Task: estimate the r²SCAN result for Al2 Co2 Ga1 Ir1 (space group I4/mmm, No. 139).
Answer: average volume per atom 12.2 Å³ per atom

Task: estimate the HLE17 result for ordered AlAs0.2Sb0.8 (space group I-4, No. 82).
Answer: harmonic average of the effective mass of holes over crystal directions 0.219 m0

Q: What does r²SCAN give for Ba4 Pt1 (space group P2/m, No. 10)?
A: The wavenumber of the lowest-lying optical phonon at the Brillouin zone centre (negative if imaginary) is 18.61 1/cm.

Task: estimate the PBEsol result for MgScNiCu (space group F-43m).
Answer: wavenumber of the lowest-lying optical phonon at the Brillouin zone centre (negative if imaginary) 108.3 1/cm, electron-phonon coupling constant λ 0.346 and electron mean free path at room temperature 7.114 nm

Task: estimate the LDA result for ordered NaSn0.5Ge0.5Cl3 (space group R3, No. 146).
Answer: average volume per atom 25.2 Å³ per atom

Q: What does HSE06 give for Ba1 I1 Te1 (space group Immm, No. 71)?
A: The theoretical E_gap is 1.73 eV.

Q: What does CHGNet 0.3.0+D3(BJ) (machine-learned potential) give for Br1 Cs2 F5 K1 Mo1 (space group I4mm, No. 107) (-3% equibiaxial strain in (001))?
A: The strain energy per atom is 6.505 meV per atom and the average of the two in-plane principal stresses (tension taken as positive) is -1.344 GPa.

Q: What does HSEsol+SOC give for Ge4 Pb7 Si1 (space group P3m1, No. 156)?
A: The mean density of states in a window of roughly ±0.4 eV centred on EF is 0.284 states/eV per atom.